DFT results

| Formula | Symmetry | System | Functional | Volume [A^3/atom] |
|---|---|---|---|---|
| GeIBr2 | No. 12 | at 6 GPa | optB88-vdW | 29.0 |
| ordered CaAuAs0.5P0.5 | No. 156 | - | HSE06 | 21.6 |
| RuCu2Al4 | No. 139 | - | LDA | 14.1 |
| HfTa2V3N6 | P-6m2 | - | r2SCAN | 9.8 |